1. bare copper(111), reaction [CH2S]H* + RuO4 → [CH2S]ORuO2(OH)* at a full inhibitor layer of methanethiol (bound by MeSH → CH3S* + ½ H2; 6.1 per nm²), 1.48 nm² surface unit cell, gas-phase pressure of 10 Pa: transition-state theory on r2SCAN+rVV10 (remark: not checked against measurements; the adsorbed precursor is ionized, so this holds only at about one per cell; with estimated vibrations) log10 of net reaction events per site per second at 150 °C, disregarding competing reactions -0.7, log10 of net reaction events per site per second at 250 °C, disregarding competing reactions -0.5, log10 of net reaction events per site per second at 350 °C, disregarding competing reactions -0.5
2. bare molybdenum(110), reaction Ru(EtCp)2 → Ru(EtCp)* + EtCp* (Ru(EtCp)2 = bis(ethylcyclopentadienyl)ruthenium) at a full inhibitor layer of butanethiol (bound by BuSH → C4H9S* + ½ H2; 5.9 per nm²), less one molecule per cell,, 1.54 nm² surface unit cell, gas-phase pressure of 10 Pa: transition-state theory on r2SCAN+rVV10 (remark: not checked against measurements; a product has no bond to the surface, and might desorb; from a constrained structure, not a true saddle; the inhibitors move aside, over an unknown barrier; the top may be a constrained point on the way into the layer; with estimated vibrations) log10 of net reaction events per site per second at 150 °C, disregarding competing reactions -30.3, log10 of net reaction events per site per second at 250 °C, disregarding competing reactions -24.8, log10 of net reaction events per site per second at 350 °C, disregarding competing reactions -21.0
3. bare TiN(100), reaction HfCl4 → HfCl3* + Cl* at a full inhibitor layer of butanethiol (bound by BuSH → C4H9S* + ½ H2; 5.6 per nm²), 1.78 nm² cell, gas at 10 Pa: transition-state theory on rev-vdW-DF2//r2SCAN+rVV10 (remark: not checked against measurements; from a constrained structure, not a true saddle; other bonds change too; the inhibitors move aside, over an unknown barrier; the reference layer relaxed to a lower form; the top may be a constrained point on the way into the layer; with estimated vibrations) log10 of net reaction events per site per second at 150 °C, disregarding competing reactions -30.3, log10 of net reaction events per site per second at 250 °C, disregarding competing reactions -24.7, log10 of net reaction events per site per second at 350 °C, disregarding competing reactions -21.6
4. amorphous Al2O3 with 7.2 OH/nm², reaction Mo(CO)6 → Mo(CO)5* + CO at a full inhibitor layer of bis(dimethylamino)dimethylsilane (bound by SiMe2(NMe2)2 + H* → SiC4H12N* + C2H7N; 1.8 per nm²), less one molecule per cell,, 1.11 nm² surface unit cell, gas-phase pressure of 10 Pa: transition-state theory on r2SCAN+rVV10 (remark: not checked against measurements; an unconfirmed saddle; one patch of a glass that a learned potential made; the slab has a lower form; with estimated vibrations) log10 of net reaction events per site per second at 150 °C, disregarding competing reactions -4.7, log10 of net reaction events per site per second at 250 °C, disregarding competing reactions -3.9, log10 of net reaction events per site per second at 350 °C, disregarding competing reactions -3.3